Computed values

| Crystal | Symmetry | Case | Method | Remark | Result |
|---|---|---|---|---|---|
| monoclinic CaZnCdGaAl | #5 | - | GGA-PBEsol | - | mean density of states in a window of roughly ±0.4 eV centred on E_F 0.325 states/eV per atom; highest phonon frequency at q = 0 for the cell used in the calculation 276.8 1/cm; CaZn2GaAl–CaCd2GaAl mixing energy (Imm2 endmembers as reference) 15.27 meV per atom |
| orthorhombic CaNiAgSi2 | #22 | - | r²SCAN | - | mean density of states in a window of roughly ±0.4 eV centred on E_F 0.498 states/eV per atom |
| monoclinic Ca3HfZr2Sb6 | #8 | - | SG4 | - | mean density of states in a window of roughly ±0.4 eV centred on E_F 0.349 states/eV per atom; CaZrSb2–CaHfSb2 mixing energy (R3m endmembers as reference) 0.053 meV per atom |
| orthorhombic Co9Al2Ga | #71 | - | HSE | doubtful: the cell isn't fully relaxed | mean density of states in a window of roughly ±0.4 eV centred on E_F 0.340 states/eV per atom; spin polarization ratio near the Fermi energy -29.88 %; largest on-site spin moment 2.293 μ_B; Co3Al–Co3Ga mixing energy (Fm-3m endmembers as reference) 1.129 meV per atom |
| hexagonal Ba3SrGa4Si4 | #187 | -1.5% [0001] uniaxial strain | MS-PBEl | - | mean density of states in a window of roughly ±0.4 eV centred on E_F 0.430 states/eV per atom; strain-induced change in total energy 1.590 meV per atom; stress along the uniaxial loading direction (positive for tension) -1.205 GPa |
| SrCaY2Au4Zn4 | C2/m | - | optB88-vdW | - | mean density of states in a window of roughly ±0.4 eV centred on E_F 0.621 states/eV per atom |
| orthorhombic TaGa2Co | #22 | - | HSE | - | mean density of states in a window of roughly ±0.4 eV centred on E_F 0.456 states/eV per atom; highest phonon frequency at q = 0 for the cell used in the calculation 266.9 1/cm |
| tetragonal V8SiGe3 | #89 | - | GGA-PBEsol | - | mean density of states in a window of roughly ±0.4 eV centred on E_F 0.968 states/eV per atom; shear modulus (VRH average) 90.90 GPa; E_Hill 234.9 GPa; second-order elastic constant C11 292.8 GPa; second-order elastic constant C12 159.2 GPa; second-order elastic constant C13 117.9 GPa |